Computed values

hydroxylated monoclinic ZrO2(-111) surface (4.5 bridging OH/nm²), surface Zr atom (bonded to 6 O, and to O of the adsorbate; 1.6 Å below the adsorbate-free surface's top heavy atom) beside reacted tBuCOOH (split into C5H9O2 (on Zr) and H (on O)), adsorbate coverage of 0.75 per nm² by r2SCAN ΔSCF on r2SCAN+rVV10 geometries (remark: its lab check passed, but had no case like this; its calibration, in a metal, may not carry over; other products may be lower; less sure for a transition metal in a compound) -> Zr 3d5/2 XPS peak position on a binding-energy scale zeroed at the adsorbate-free surface's vacuum level and calibrated with one measured line 186.08 eV
(101)-oriented α-cristobalite SiO2 with a single-silanol surface concentration of 4.9 × 10¹⁴ cm⁻², Zr atom (bonded to 4 Cl, and to 2 O of the surface) of intact adsorbed ZrCl4, adsorbate coverage of 0.61 per nm² by PBEsol ΔSCF on r2SCAN+rVV10 geometries (remark: its lab check passed, but had no case like this; its calibration, in a metal, may not carry over; less sure for a transition metal in a compound) -> Zr 3d5/2 XPS peak position on a binding-energy scale zeroed at the adsorbate-free surface's vacuum level and calibrated with one measured line 187.70 eV
amorphous InGaZnO4 with 6.9 OH per nm², Zr atom (bonded to 3 N and 5 C, and to O of the surface) of intact adsorbed ZrCp(NMe2)3, coverage 0.86 per nm² by HSE06 ΔSCF on r2SCAN+rVV10 geometries (remark: its lab check passed, but had no case like this; one small patch, and a learned potential made the glass; the surface is metastable, as it has a lower form; its calibration, in a metal, may not carry over; at best metastable, as a reacted form is lower; less sure for a transition metal in a compound) -> Zr 3d5/2 XPS peak position on a binding-energy scale zeroed at the adsorbate-free surface's vacuum level and calibrated with one measured line 186.57 eV
β-Si3N4(0001) surface with 6.0 NH2 and 6.0 NH groups per nm², Zr atom (in C7H13N2Zr; bonded to 2 N and 5 C, and to N of the surface) of the adsorbed product of the step N-Zr(C5H5)(NMe2)2* + NH3 → N-Zr(C5H5)(NH2)(NMe2)* + HNMe2 (earlier: ZrCp(NMe2)3 binds at N-H and loses NMe2 as HNMe2), adsorbate coverage of 0.67 per nm² by PBEsol ΔSCF on r2SCAN+rVV10 geometries (remark: its lab check passed, but had no case like this; its calibration, in a metal, may not carry over; the product may have lower forms; less sure for a transition metal in a compound) -> Zr 3d5/2 XPS peak position on a binding-energy scale zeroed at the adsorbate-free surface's vacuum level and calibrated with one measured line 184.31 eV